DFT results

CdCl2-type cadmium bromide in R3̄m by PBE+D3(BJ) → electron effective mass 0.27 m_0
Ge3Si in P-4m2 by DFT-PBEsol (remark: doubtful: the gap is so narrow that the bands may be inverted) → electron effective mass 0.10 m_0
zinc-blende ZnSe in F-43m, -2% uniaxial strain along [001] by DFT (LDA) → electron effective mass 0.08 m_0; vs measured: unstrained ZnSe (zincblende, F-43m): electron mass = 0.14 m_e
zinc-blende boron phosphide in F4̄3m, at 8 GPa by DFT (LDA) → electron effective mass 0.31 m_0; vs measured: BP (zincblende, F-43m) at ambient pressure: electron mass = 0.67 m_e (300 K)
hexagonal lithium phosphide by DFT-PBEsol → electron effective mass 0.29 m_0
Li2CaPbO4 in I-42m by DFT-PBEsol → electron effective mass 0.53 m_0
beta-SrCN2 in R-3m, +0.8% biaxial strain in the (0001) plane by DFT (LDA) → electron effective mass 0.55 m_0
zinc-blende AlAs in F-43m, at 4 GPa by PBE+D3 → electron effective mass 0.31 m_0; vs measured: AlAs (zinc blende, F-43m) at ambient pressure: electron mass = 0.71 m_e (density-of-states)
BeZnSe2 in R3m, +1.5% biaxial strain in the (0001) plane by DFT-PBEsol → electron effective mass 0.15 m_0
hexagonal lanthanum oxide, ε_[0001] = -2.4%, uniaxial by WC → electron effective mass 1.23 m_0
delafossite ScCuO2 in R-3m, +3% biaxial strain in the (10-10) plane, other dimensions held by DFT-PBEsol (remark: doubtful) → electron effective mass 0.74 m_0
silver bismuth sulfide in R3̄m by DFT (LDA) (remark: doubtful: the gap is so narrow that the bands may be inverted) → electron effective mass 0.26 m_0